DFT results

We ran hybrid DFT (HSE06) on near-interface H interstitial in nitrided SiO2/4H-SiC on the polar faces (2.1 Å into the 4H-SiC from interface 2, the C face, (000-1), of 4H-SiC against nitrided SiO2, bonded to 1 C at charge +1, bonded to 1 C at charge -1) (remark: one site in one model; this method missed its lab check) and found that its isotropic C-13 hyperfine coupling of the atom with the most spin (charge state 0) is 91.8 MHz.